{"formula": "amorphous InGaZnO4 cooled from the melt at 270 K/ps", "case": "Ga atom (bonded to 4 O at 1.83 to 1.87 Å), sample 5, generated by quenching, no defect introduced", "xc": "HSE06 on r2SCAN geometries", "remark": "such values missed their lab check; a learned potential made the glass", "⁷¹Ga C_Q [MHz]": -13.1}
{"formula": "amorphous form of Ga2O3", "case": "Ga atom (with a share of the trapped electrons; neighbours O at 1.97, 1.99, 1.99, 2.11 and 2.24 Å; nearest metal Ga at 2.67 Å; 1.61 Å from the defect) at an O vacancy (charge 0; the missing O was bonded to 3 Ga; nearest metals Ga at 1.5 Å, Ga at 1.6 Å, Ga at 2.2 Å, Ga at 3.4 Å and Ga at 3.5 Å)", "xc": "DFT (r2SCAN)", "remark": "such values missed their lab check; a learned potential made the glass; the sign means little, as η is near 1", "⁷¹Ga C_Q [MHz]": -11.4, "asymmetry ηQ of the quadrupole coupling tensor": 0.93}
{"formula": "non-crystalline In–Ga–Zn oxide with [In]:[Ga]:[Zn] = 1:3:2", "case": "Ga atom (bonded to 4 O; 2.37 Å from the defect) at an O vacancy holding two H (charge +2; as one H on metal and a hydroxyl; the missing O was bonded to 2 In and 1 Ga; nearest metals Ga at 1.9 Å, In at 2.1 Å, In at 2.2 Å, Ga at 3.2 Å and Ga at 3.2 Å)", "xc": "HSE06 on r2SCAN geometries", "remark": "such values missed their lab check; a learned potential made the glass", "⁷¹Ga C_Q [MHz]": -20.2}
{"formula": "a-Ga-Zn-O (cation ratio Ga:Zn = 2:1)", "case": "Ga atom (bonded to 5 O at 1.85 to 2.08 Å), sample 1, generated by quenching, no defect introduced", "xc": "LAK on r2SCAN geometries", "remark": "such values missed their lab check; a learned potential made the glass", "⁷¹Ga C_Q [MHz]": 15.4}
{"formula": "amorphous Ga-Zn oxide (Ga:Zn = 1:2)", "case": "Ga atom (bonded to 4 O; 2.83 Å from the defect) at interstitial H (charge -1; as H on metal; nearest metals Zn at 1.6 Å, Zn at 1.8 Å, Ga at 2.8 Å, Ga at 2.9 Å and Ga at 3.1 Å)", "xc": "HSE06 on r2SCAN geometries", "remark": "such values missed their lab check; a learned potential made the glass; usually not the lowest form at this charge", "⁷¹Ga C_Q [MHz]": 28.5}
{"formula": "non-crystalline In–Ga–Zn oxide with [In]:[Ga]:[Zn] = 3:1:1", "case": "Ga atom (bonded to 5 O; to 4 O without the defect; 2.46 Å from the defect) at an O vacancy holding two H (charge +2; as one H on metal and a hydroxyl; the missing O was bonded to 1 In and 3 Zn; nearest metals In at 2.0 Å, Zn at 2.1 Å, Zn at 2.3 Å, Zn at 2.8 Å and Zn at 3.1 Å)", "xc": "LAK on r2SCAN geometries", "remark": "such values missed their lab check; a learned potential made the glass", "⁷¹Ga C_Q [MHz]": -14.4}
{"formula": "non-crystalline In–Ga–Zn oxide with [In]:[Ga]:[Zn] = 1:2:1", "case": "Ga atom (bonded to 4 O; 3.03 Å from the defect) at an O vacancy holding two H (charge +2; as one H on metal and a hydroxyl; the missing O was bonded to 1 In, 2 Ga and 1 Zn; nearest metals Zn at 1.8 Å, In at 2.0 Å, Ga at 2.4 Å, Ga at 2.8 Å and Ga at 3.2 Å)", "xc": "HSE06 on r2SCAN geometries", "remark": "such values missed their lab check; a learned potential made the glass; includes a lasting rearrangement of the glass", "⁷¹Ga C_Q [MHz]": 15.5}
{"formula": "non-crystalline In–Ga–Zn oxide with [In]:[Ga]:[Zn] = 1:3:6", "case": "Ga atom (bonded to 4 O at 1.82 to 1.88 Å), sample 2, generated by quenching, no defect introduced", "xc": "HSE06 on r2SCAN geometries", "remark": "such values missed their lab check; a learned potential made the glass; the sign means little, as η is near 1", "⁷¹Ga C_Q [MHz]": -12.6}